DFT results

We ran HSE06 hybrid DFT on interstitial N in a stack of orthorhombic Hf0.5Zr0.5O2 between TiN(111) electrodes (1.4 Å from the electrode's outer plane at interface 1, 6.3×10¹³ per cm²) (remark: one site in one model; the oxide holds a little charge at the Fermi level; run without spin; only its sign was checked against measurements) and found that its electron Schottky barrier shift (positive if the effective work function rises) is 0.00 eV. We ran LAK on O on C's site in a stack of amorphous HfO2 between Ti3AlC(001) electrodes (2.0 Å inside the electrode from interface 1, at a site bonded to 6 Ti, 7.2×10¹³ per cm²) (remark: one site in one model; only its sign was checked against measurements) and found that its electron Schottky barrier shift (positive if the effective work function rises) is 0.00 eV. When V_N in a TiN(001)/a-ZrO2/TiN(001) stack with 5.2 extra O atoms per nm² (4.3 Å inside the electrode from interface 1, at a site bonded to 6 Ti, 8.6×10¹³ per cm²) is calculated with LAK (remark: one site in one model; only its sign was checked against measurements), the electron Schottky barrier shift (positive if the effective work function rises) is 0.02 eV. When interstitial C in a stack of amorphous HfO2 between TiN(001) electrodes with 5.2 more O per nm² (in the electrode's outer plane at interface 1, 8.6×10¹³ per cm²) is calculated with DFT (PBEsol) (remark: one site in one model; includes another atom's leaving its site; includes a wider rearrangement of the stack; only its sign was checked against measurements), the electron Schottky barrier shift (positive if the effective work function rises) is -0.04 eV. When the La_Hf substitution in the W(110)/amorphous HfO2/W(110) sandwich containing 6.2 extra O per nm² (2.7 Å from the electrode's outer plane at interface 1, at a site bonded to 7 O, 8.8×10¹³ per cm²) is calculated with LAK (remark: one site in one model; includes a wider rearrangement of the stack; another form of the defect shifts it differently; only its sign was checked against measurements), the electron Schottky barrier shift (positive if the effective work function rises) is 0.51 eV. We ran r2SCAN meta-GGA on a Ta vacancy in a stack of amorphous HfO2 between TaN(001) electrodes (in the electrode's outer plane at interface 1, at a site bonded to 5 N + 1 O, 8.0×10¹³ per cm²) (remark: one site in one model; the oxide holds a little charge at the Fermi level; only its sign was checked against measurements) and found that its electron Schottky barrier shift (positive if the effective work function rises) is 0.09 eV.